First-principles data

Crystal  Space group  System  Method  Remark  Result
otherwise hydrogen-covered Si0.5Ge0.5(001)-(2×1) surface, epitaxially strained to the Si lattice parameter (−2.0%)  -  reaction Si2H6(g) → SiH3* + SiH3* (dissociative adsorption) at the two atoms of one dimer (bare Ge and bare Ge), 2.36 nm² slab cell  r2SCAN+rVV10  not checked against measurements; one random arrangement of the alloy  adsorption energy before reaction, E(adsorbed) − E(separated) -0.44 eV; overall reaction energy, from the separated reactants to the product -2.14 eV
Pt2MgCa2  Immm, #71  -  PBEsol  not checked against measurements  specific Sharvin conductance, (111) plane 0.549 ×10¹⁵ S/m²; direction-averaged specific Sharvin conductance 0.516 ×10¹⁵ S/m²
the reaction BN* → B* + N* on Si-terminated PtSi(011) (axes b < a < c)  -  -  rev-vdW-DF2  not checked against measurements; the surface itself rearranges  energy of reaction with all species adsorbed separately 2.31 eV
amorphous indium-zinc oxide (1:5 In:Zn)  -  In atom (neighbours O at 2.12, 2.13, 2.13, 2.17 and 2.21 Å; nearest metal In at 3.07 Å; 3.92 Å from the defect) at an O vacancy (charge +1; the missing O was bonded to 1 In and 3 Zn; nearest metals Zn at 1.7 Å, Zn at 2.3 Å, Zn at 2.4 Å, In at 2.6 Å and Zn at 3.3 Å)  LAK on r2SCAN geometries  not checked against measurements; a learned potential made the glass; the isotropic part lacks core polarization; this form is never the stable one in HSE06  A_iso(¹¹⁵In) 27.1 MHz; principal value of A(¹¹⁵In) with the smallest magnitude 24.2 MHz; second-strongest principal hyperfine coupling to the indium-115 nucleus 25.0 MHz; ¹¹⁵In HFCC (largest-magnitude principal component) 32.0 MHz
single Ir adatom on Ir(111) with 25% of the surface-layer atoms replaced by Ga  -  -  transition-state theory on r2SCAN+rVV10  not checked against measurements; the added element's arrangement is assumed; the prefactor is assumed, and may be tenfold off  exchange frequency per pathway with a surface atom at 25 °C 510 s⁻¹; exchange frequency per pathway with a surface atom at 100 °C 47000 s⁻¹; exchange frequency per pathway with a surface atom at 250 °C 8.1e+06 s⁻¹; exchange frequency per pathway with a surface atom at 400 °C 1.4e+08 s⁻¹
the gas-phase dissociative electron attachment e⁻ + BiMe2 → BiMe⁻ + CH3  -  -  CCSD(T)//ωB97X-D3(BJ)  not checked against measurements  thermodynamic threshold energy at 0 K 0.67 eV
bare (-111) surface of monoclinic ZrO2  -  reaction Hf(NMe2)4 → Hf(NMe2)3* + NMe2* (dissociative adsorption), 1.33 nm² slab cell  HSE06-D3(BJ)//r2SCAN+rVV10  r2SCAN+rVV10 missed its lab check on barriers; a higher saddle may lie on the way  activation barrier relative to the adsorbed state 0.89 eV; apparent activation energy (TS relative to the separated reactants) -3.09 eV; activation energy for the back reaction 0.43 eV
MgCp2 adsorbed on bare NiSi(010), in the setting Pnma, whose b is the shortest axis  -  coverage 0.89 per nm², reacted: split into MgC5H5 (on Ni) and C5H5 (on Ni and Si), 5 Mg-C bonds opened  rev-vdW-DF2  not checked against measurements; the thin slab distorts; the surface is metastable, as it has a lower form; other products may be lower  energy of reactive adsorption from the gas phase, negative for exothermic adsorption -2.09 eV
polar orthorhombic ZrO2 (space group 29) with cation-site Cr at 12.5% and compensating O vacancies on 3.12% of the O sublattice  -  fully relaxed (zero stress), one Zr28Cr4O62 SQS realization, single ferroelectric domain, Voigt axes 1 ∥ long lattice vector and 3 ∥ P counted from fluorite  r2SCAN+rVV10  not checked against measurements  piezoelectric tensor component d33 -1.7 pm/V; piezoelectric tensor component d31 -0.4 pm/V; piezoelectric tensor component d32 -3.0 pm/V; piezoelectric tensor component d15 -0.9 pm/V; piezoelectric tensor component d24 9.0 pm/V; piezoelectric strain coefficient d33,f of a laterally clamped film, along c -2.98 pm/V
lutetium monosilicide (LuSi)  Cmcm, #63  point defect Si_{Lu}  r2SCAN + dilute-defect thermodynamics with r2SCAN vibrations  not checked against measurements  lg c_d at thermal equilibrium, 400 °C, stoichiometric material, c_d per lattice site -19.8; log₁₀ of the thermal-equilibrium defect concentration per lattice site at 400 °C for an 0.2 at.% Lu excess -45.2; log₁₀ of the thermal-equilibrium defect concentration per lattice site at 400 °C for an 0.2 at.% Si excess -2.7
loss of one H atom from adsorbed SiH4 to the Mo(110) surface, leaving SiH3* and H*, at a fluorine precoverage of 10.7 atoms per nm²  -  simulation cell of 1.12 nm² in the surface plane  optB88-vdW//rev-vdW-DF2  the same calculation in rev-vdW-DF2 missed its lab check on clean surfaces' barriers; the layer has a lower arrangement that the search missed; the layer rearranges into a higher form than its reference, and a lower one may exist; the clean surface's value is doubtful; the top lies below the separated reactants or products  difference in gas-referenced transition-state energy between the covered and clean surfaces (covered − clean) 1.04 eV
electron-impact fragmentation of SiHBrI gas into the cation SiHI⁺ and the atomic anion Br⁻  -  -  CCSD(T)//ωB97X-D3(BJ)  not checked against measurements  thermodynamic threshold energy at 0 K 8.07 eV
amorphous indium-gallium oxide (1:1 In:Ga)  -  O atom (bonded to 3 Ga; 2.82 Å from the defect) at an O vacancy holding two H (charge 0; as two H on metals; the missing O was bonded to 2 In and 1 Ga; nearest metals Ga at 1.9 Å, In at 2.1 Å, In at 2.2 Å, Ga at 3.6 Å and In at 3.7 Å)  HSE06 on r2SCAN geometries  such values missed their lab check; a learned potential made the glass  ¹⁷O quadrupole coupling C_Q (eQV_zz/h) 6.57 MHz
second intermediate in the aqueous cleavage of the Ge-Si bond of GeH(SiH3)F-SiH3 (a cluster model of SiGe) by F⁻  -  3 further explicit waters, etchant at 1 mol/L, associative path; at this point: with the bond broken and a new group on the center  ωB97M-V/SMD//B3LYP-D4  -  IAO partial charge of the central Ge 1.08 e; IAO charge on the leaving Si -0.26 e; Wiberg bond index (WBI) for the new Ge-O bond 0.33
gas-phase reaction B(OEt)3 + NH3 → B(NH2)(OEt)2 + EtOH  -  -  PBE0-D3(BJ)  not checked against measurements; the barrier from the reactants' complex may be much higher  one-step enthalpic barrier at 298 K, measured from the isolated reactants 92.4 kJ/mol; activation entropy at 298 K and 1 bar for a single step, relative to separated reactants -153 J/(mol K)
α-cristobalite SiO2(101) with 4.9 single silanols per nm²  -  band of the antisymmetric C-H stretch of CH3 bonded to N (the higher in wavenumber of 2 such; 2 modes per cell) at the reacting site after the step O-H* + SiMe2(NMe2)2 → O-SiMe2(NMe2)* + HNMe2, 1.6 nm² cell  r2SCAN+rVV10  not checked against measurements; the product may have lower forms  out-of-plane IR intensity per cell 1.2 km/mol
regular Si-O bond near the a-HfO2/a-SiO2 interface  -  1.3 Å into the amorphous SiO2 from interface 1, total charge 0, reaction: Si-O + H2 → Si-H + H-O  RPBE  one path at one site in one model; not checked against measurements  ΔE_IS vs. neutral site + H2(g) 0.30 eV; E_TS − E(site⁰) − E(H2, gas) 4.16 eV
the gas-phase ion-pair formation e⁻ + GeCl3Br → GeCl2Br⁺ + Cl⁻ + e⁻  -  -  PBE0-D3(BJ)//ωB97X-D3(BJ)  not checked against measurements  thermodynamic threshold energy at 0 K 8.53 eV
gas-phase reaction GeCl2(OiPr)2 → GeCl2(OiPr) + OiPr  -  -  ωB97M(2)//PBE0-D3(BJ)  not checked against measurements  ΔH_diss(298 K) of the bond 380.9 kJ/mol
silicon carbide (SiC)  P63mc, #186  4H structure, (11-20) plane under equal biaxial tensile strain, unconstrained out of plane  RPBE  -  mean in-plane Cauchy stress at a biaxial strain of 12% 38.6 GPa; mean in-plane Cauchy stress at a biaxial strain of 14% 40.4 GPa; mean in-plane Cauchy stress at a biaxial strain of 16% 41.0 GPa; mean in-plane Cauchy stress at a biaxial strain of 18% 40.6 GPa; mean in-plane Cauchy stress at a biaxial strain of 20% 39.0 GPa
Ag3Pt  Pm-3m, #221  at the r2SCAN equilibrium geometry  PBEsol  -  average Fermi velocity 9.86 ×10⁵ m/s
Sn-doped polar orthorhombic HfO2 (Pca2₁) with Sn on 6.25% of cation sites  -  (001) layer biaxially strained by +2%, one Hf30Sn2O64 quasirandom cell, no configurational averaging  r²SCAN  not checked against measurements  a-axis lattice constant 5.360 Å; unit-cell edge b 5.128 Å; cell parameter c 5.017 Å
InGaZnO4  P2/m  vacancy of Zn next to interstitial H, Ga and Zn ordered in rows, charge -1, Cs symmetry, local vibrational mode: the highest of 3, mainly a stretch of O-H  RPBE at r2SCAN's lattice  -  wave number within the harmonic approximation 3438 cm^-1
Ru(0001)-(2×2) with 0.25 ML of O in hcp sites  -  C atom (bonded to 3 H and C; one of 2 alike) of intact adsorbed acetone, θ = 0.99 nm⁻²  r2SCAN+rVV10  -  C-H bond distance 1.09 Å; internuclear distance of the carbon-carbon bond 1.49 Å; vertical distance above the highest heavy atom of the adsorbate-free surface 2.2 Å